DFT results

When the etch step (*O)2SiF2 + HF(g) → (*O)SiF3 + *OH (HF breaking the Si-O back bond) on (0001) face of alpha-quartz SiO<sub>2</sub> bearing 9.7 fluorine atoms per square nanometer (cell area 1.44 nm²) is calculated with RPBE//r²SCAN+rVV10 (remark: r2SCAN+rVV10 missed its lab check on barriers), the E<sub>a</sub> (from the adsorbed state) is 1.26 eV, the barrier height relative to the separated reactants is 1.26 eV and the backward barrier is 0.99 eV.
We ran HSE06-D3(BJ)//r²SCAN+rVV10 with a ωB97M-V cluster correction on the reaction GeCl2(g) → GeCl2* (addition to dangling bonds; the Ge atom bridges the two sites) at the two atoms of the upper terrace's last dimer (bare Si and bare Si) on otherwise H-covered Si(001)-(2×1) with SB steps (rebonded) (4.73 nm² supercell) (remark: r2SCAN+rVV10 missed its lab check on barriers; a lower path may exist) and found that its E<sub>a</sub> from the adsorbed state is 0.35 eV, its transition state energy with respect to the isolated reactants is -1.02 eV and its reverse activation barrier E<sub>a</sub>(rev) is 0.69 eV.